First-principles data

formula, system, functional, remark, result
porous organosilicate glass (SiCOH) with two methyl groups to three Si (modelled as Si27C18O45H54), "reaction Si-CH3 + H2 → Si-H + CH4 of one molecule with one Si-CH3 bond, at one 1.84 Å bond picked as typical, with the attacked Si bonded to 3 O and 1 C, and the leaving C to 3 H and 1 Si at angles of 111°, 111° and 112° to the bond, at the transition state", r²SCAN+rVV10, the glass is a bond-switching model; other bonds change too, QTAIM charge of the attacked Si center 3.20 e; partial charge (Bader) on the leaving C -0.52 e; Bader charge on the attacking H atom of the molecule -0.51 e; Bader charge on the transferred H atom 0.10 e
hydrogenated amorphous silicon nitride (SiN:H) with 20% H (modelled as Si44N62H26), "reaction Si-N + H2O → Si-OH + H-N of one molecule with one Si-N bond, at one 1.8 Å bond picked as typical, with the attacked Si bonded to 4 N, and the leaving N to 3 Si at angles of 113° and 140° to the bond, with the molecule beside it, before it reacts", r²SCAN+rVV10, the glass is a bond-switching model, QTAIM charge of the attacked Si center 3.08 e; partial charge (Bader) on the leaving N -2.30 e; Bader effective charge of the O atom originating from the molecule -1.30 e; Bader charge on the transferred H atom 0.63 e
non-crystalline Si₄O₅N₂, "reaction Si-O + H2O → Si-OH + H-O of one molecule with one Si-O bond, at one 1.62 Å bond picked as typical, with the attacked Si bonded to 4 O, and the leaving O to 2 Si at an angle of 128° to the bond, in the product", r²SCAN+rVV10, a learned potential made the glass; other bonds change too, QTAIM charge of the attacked Si center 3.25 e; partial charge (Bader) on the leaving O -1.46 e; Bader effective charge of the O atom originating from the molecule -1.51 e; Bader charge on the transferred H atom 0.67 e
7 at.% F-doped silica glass (SiOF) modeled as Si₃₆F₈O₆₈, "reaction Si-O + HCl → Si-Cl + H-O of one molecule with one Si-O bond, at one 1.62 Å bond picked as typical, with the attacked Si bonded to 4 O, and the leaving O to 2 Si at an angle of 142° to the bond, at the transition state", r²SCAN+rVV10, the glass is a bond-switching model; the highest of 2 saddles, QTAIM charge of the attacked Si center 3.24 e; partial charge (Bader) on the leaving O -1.55 e; Bader effective charge of the Cl atom originating from the molecule -0.64 e; Bader charge on the transferred H atom 0.60 e